DFT results

ordered Rb<sub>1.5</sub>K<sub>0.5</sub>Se (P-4m2, no. 115) was studied in HSE, where its formation energy equals -1.17 eV atom⁻¹. Within PET-MAD-S 1.6 (machine-learned potential), orthorhombic LaGaO3 (Pnma) (+1.5% shear strain between [001] and [010]) (remark: without LO-TO splitting) is found to have a highest-frequency Γ mode without LO–TO splitting of 694 cm^-1. Within GGA-PBEsol, RbHI<sub>2</sub> (I4/mcm, no. 140) is found to have a directionally averaged hole effective mass (harmonic mean) of 0.762 m_e, a Voigt–Reuss–Hill shear modulus of 5.13 GPa, an E<sub>VRH</sub> of 13.11 GPa, an elastic tensor component C<sub>11</sub> of 18.99 GPa and an elastic tensor component C<sub>12</sub> of 9.68 GPa. SnGe2SeTeS (Cm) was studied in MACE-MPA-0 (machine-learned potential), where its average volume per atom equals 26.1 Å³/atom. Within PET-OMat-S (machine-learned potential), AuCu<sub>2</sub>Sn (P3m1, no. 156) is found to have a formation energy of 0.18 eV atom⁻¹. Within GGA-PBEsol, TiVC2 (R3m) is found to have an average volume per atom of 9.5 Å³/atom. CsClF6 (R-3) was studied in PBE0-1/3, where its calculated bandgap equals 6.26 eV. Within PET-OMat-S+D3(BJ) (machine-learned potential), ordered RhBiSe<sub>0.25</sub>S<sub>0.75</sub> (R3, no. 146) is found to have a Voigt–Reuss–Hill shear modulus of 57.20 GPa, an E<sub>VRH</sub> of 148.0 GPa, a highest zone-center phonon frequency of the computed cell of 301.4 cm^-1, a mixing energy relative to RhBiSe and RhBiS in the P213 structure of 7.150 meV/atom, a Poisson's ratio (Hill) of 0.294 and a longitudinal wave velocity of the polycrystalline aggregate of 4.429 km s⁻¹. scandium orthoaluminate (P2<sub>1</sub>/m, no. 11) (-3% biaxial strain in the (100) plane) was studied in GGA-PBEsol, where its static dielectric constant equals 9.8. Within GGA-PBEsol, ordered Hg<sub>0.2</sub>Zn<sub>0.8</sub>S<sub>0.2</sub>Se<sub>0.8</sub> (R3m, no. 160) (+1% biaxial strain in the (10-10) plane, other dimensions held) (remark: without LO-TO splitting) is found to have a highest-frequency Γ mode without LO–TO splitting of 305 cm^-1. CoAg<sub>7</sub> (Fmmm, no. 69) was studied in MACE-MPA-0 (machine-learned potential), where its average volume per atom equals 17.2 Å³/atom. Hf<sub>2</sub>RhPt<sub>3</sub> (P4mm, no. 99) was studied in GGA-PBEsol, where its average volume per atom equals 16.6 Å³/atom. CaMgSe<sub>2</sub> (Cmcm, no. 63) (on the lattice of CaMgS2) was studied in LMBJ, where its calculated bandgap equals 3.01 eV. Within PET-OMAD-S (machine-learned potential), Y<sub>3</sub>GaSe<sub>2</sub> (Immm, no. 71) is found to have an average volume per atom of 23.7 Å³/atom. Cd<sub>3</sub>GeN (Pm-3m, no. 221) was studied in r²SCAN, where its lowest q = 0 optical phonon frequency ν<sub>opt</sub> (minus sign if imaginary) equals -36.14 cm^-1. barium magnesium tantalum oxide (P-3m1, no. 164) was studied in GGA-PBEsol, where its lowest q = 0 optical phonon frequency ν<sub>opt</sub> (minus sign if imaginary) equals 95.26 cm^-1, its lattice thermal conductivity at 300 K, averaged over x, y and z equals 5.061 W/m-K, its basal-plane (⊥ c) lattice thermal conductivity at T = 300 K equals 5.333 W/m-K, its phonon thermal conductivity along the c-axis at 300 K equals 4.518 W/m-K and its average κ<sub>L</sub> at 300 K (isotopically pure) equals 5.085 W/m-K.